First-principles data

formula; functional; dipole moment [D]
gaseous Mo(CH3O)F4; ωB97X-D3(BJ); 2.79